DFT-PBEsol predicts that tetragonal Co1 Pd2 Ru1 Si8 (P4mm, tetragonal) ((001) biaxial strain, ε = +1.5%) has a relative change in the (001) interplanar spacing of -2.146 %.

DFT-PBE predicts that tetragonal Ge1 Hf4 O16 Si2 Sn1 (P-4m2, tetragonal) ((001) biaxial strain, ε = -0.75%) has a relative change in the (001) interplanar spacing of 0.556 %.

DFT-r2SCAN gives tetragonal Al5 Cu1 Nb1 Ti1 (P4/mmm, tetragonal) ((001) biaxial strain, ε = -1%) a relative change in the (001) interplanar spacing of 0.586 %.

DFT-PBEsol predicts that tetragonal As2 Ba1 Co2 (I4/mmm, tetragonal) ((001) biaxial strain, ε = +1.5%) has a relative change in the (001) interplanar spacing of -2.002 %.